DFT results

- bare Ru(0001), N atom (in N2; bonded to N) of reacted N2O (split into N2 (on Ru) and O (on Ru)), coverage 0.99 per nm²: r²SCAN+rVV10 (remark: other products may be lower) interatomic distance between bonded N atoms 1.11 Å, z − z(top heavy atom of the adsorbate-free surface) 3.2 Å
- GaAs (F-43m) with Mg on 6.25% of the Ga sites (1.4×10²¹ cm⁻³), periodic array of neutral dopants, at the undoped r2SCAN lattice, no spin-orbit coupling: HSE06 on r²SCAN geometries (remark: not checked against measurements) distance of EF below the VB edge (undoped host, equal number of holes, jellium countercharge) 0.358 eV
- aqueous cleavage of the B-N bond of B(OH)2-NHB(NH2)2 (a cluster model of boron nitride) by water, 3 further explicit waters, in pure water, associative path: DLPNO-CCSD(T)/CBS//B3LYP-D4 plus ωB97M-V/SMD solvation (remark: this method missed its lab check; the change with temperature is unreliable) per-bond log10 TST rate (rate in s⁻¹) in water alone at T = 80 °C -3.7, per-bond log10 TST rate (rate in s⁻¹) in water alone at T = 160 °C -2.4
- amorphous phase of In-Ga-Zn-O with 5:1:3 cation stoichiometry, O atom (bonded to 3 In and 1 Ga at 1.86 to 2.39 Å), defect-free, quenched sample 2: HSE06 on r²SCAN geometries (remark: such values missed their lab check; a learned potential made the glass; the sign means little, as η is near 1) oxygen-17 quadrupolar coupling C_Q -1.86 MHz
- Ti substituting for Si at the (131) twin boundary in C54 TiSi2, most stable site, one antisite atom per 0.73 nm², with a the shortest axis and c the longest: DFT (r2SCAN) closest Ti-Si contact of the antisite atom 2.47 Å, distance from the Ti antisite atom to the nearest other Ti atom 2.75 Å, Bader charge of the Ti antisite 1.12 e, Hirshfeld magnetic moment of the Ti antisite 0.00 μB, Voronoi volume of the Ti antisite 15.0 Å³
- wurtzite-type CoO(0001) surface with a bridging OH coverage of 5.7 nm⁻² (model of the native oxide of Co), reaction O-H* + HfCl4 → O-HfCl3* + HCl at a full inhibitor layer of aniline (bound by aniline + OH* → C6H6N* + H2O; 3.6 per nm²), 1.40 nm² cell: HSE06-D3(BJ)//r²SCAN+rVV10 (remark: not checked against measurements; a higher saddle may lie on the way; from a constrained structure, not a true saddle) transition-state energy relative to the separated reactants -1.78 eV, activation barrier relative to the adsorbed state 0.89 eV, ΔETS, inhibited minus uninhibited surface, each at its best site 0.92 eV
- the gas-phase reaction P(OEt)3 + NH3 → P(NH2)(OEt)2 + EtOH: transition-state theory on ωB97M(2)//PBE0-D3(BJ) (remark: not checked against measurements; the barrier from the reactants' complex may be much higher) common logarithm of the pseudo-unimolecular rate constant in s⁻¹ at 200 °C with the co-reactant at 100 Pa -21.6, common logarithm of the pseudo-unimolecular rate constant in s⁻¹ at 300 °C with the co-reactant at 100 Pa -17.5, common logarithm of the pseudo-unimolecular rate constant in s⁻¹ at 400 °C with the co-reactant at 100 Pa -14.6
- amorphous phase of In-Ga-Zn-O with 1:3:2 cation stoichiometry, Ga atom (bonded to 4 O; 2.10 Å from the defect) at an O vacancy (charge +2; the missing O was bonded to 2 In, 1 Ga and 1 Zn; nearest metals Ga at 2.1 Å, In at 2.3 Å, Zn at 2.5 Å, In at 2.7 Å and Ga at 3.6 Å): DFT (r2SCAN) (remark: such values missed their lab check; a learned potential made the glass; includes a lasting rearrangement of the glass) ⁷¹Ga NMR quadrupolar coupling parameter C_Q 20.8 MHz, asymmetry ηQ of the quadrupole coupling tensor 0.55
- hydroxylated α-Al2O3(0001) surface with 15.3 bridging OH groups per nm², band of the O-H stretch of hydrogen-bonded OH bonded to two Al (2 modes per cell) at the reacting site before the step O-H* + MoCl5 → O-MoCl4* + HCl, 1.4 nm² cell: r²SCAN+rVV10 (remark: such values missed their lab check in r2SCAN+rVV10) intensity-weighted mean harmonic frequency 3581 cm^-1, vibrational wavenumber in the harmonic approximation with hydrogen exchanged for deuterium 2607 cm^-1
- gas-phase dissociative ionization e⁻ + RuCpEt → RuEt⁺ (rearranged) + Cp + 2 e⁻: B2GP-PLYP-D3(BJ)//ωB97X-D3(BJ) (remark: not checked against measurements) thermochemical onset at 0 K 11.26 eV
- HfCl4 adsorbed on Si(111), with one Cl on each top Si atom, coverage 0.87 per nm², intact: ωB97M-V//r²SCAN+rVV10 (remark: not checked against measurements) energy of adsorption, negative when adsorption is favorable -0.39 eV
- ligand exchange reaction [Zn(H2O)6]²⁺ + C3H4N2 → [Zn(C3H4N2)(H2O)5]²⁺ + H2O in water, ligand, in any protonation state: imidazole: PBE0-D3(BJ)/SMD//B3LYP-D4 with no outer waters (remark: the same calculation in ωB97M-V/SMD missed its lab check; the method's mean absolute error on like measurements is 8.8 log units) base-10 logarithm of the binding constant K at 25 °C 3.2
- a 4-atom Mn cluster on graphene, unreacted with the surface: rev-vdW-DF2 (remark: the same calculation in r2SCAN+rVV10 missed its lab check) energy of the heaped or upright form less the flat-lying form -1.03 eV
- an O vacancy with 2 N in place of 2 O beside it near the interface of amorphous SiO2 on amorphous InGaZnO4 (model 2), 2.3 Å into the amorphous InGaZnO4 from interface 1: hybrid DFT (HSE06) (remark: one site in one model; a metastable level; the glass itself may hold the carrier; includes a wider rearrangement of the stack; an unsure charge correction; its depth differs with its charge; this method missed its lab check) defect level (+3/+2) above EV of a-InGaZnO4 2.35 eV
- the reaction Ir(acac)(CO)2* → Ir(CO)2* + acac* on Ir(111) precovered with 7.4 Si per nm², 1.61 nm² cell, acac: acetylacetonate: optB88-vdW//rev-vdW-DF2 (remark: the same calculation in rev-vdW-DF2 missed its lab check on clean surfaces' barriers) Ea from the adsorbed reactant 0.47 eV, transition-state energy relative to the gas-phase reactant -1.57 eV, coverage-induced shift of the transition-state energy from its clean-surface value, both relative to the gas phase 0.22 eV
- gas-phase EI fragmentation CHClBrI + e⁻ → [CHBrI]⁺ + Cl + 2e⁻: PBE0-D3(BJ)//ωB97X-D3(BJ) thermochemical onset at 0 K 11.05 eV